First-principles data

r2SCAN+rVV10 run on (10-10) AlInCu₂O₄ surface (P-3m1, #164), t_film = 5.3 Å finished: E_vac − E_CBM = 4.14 eV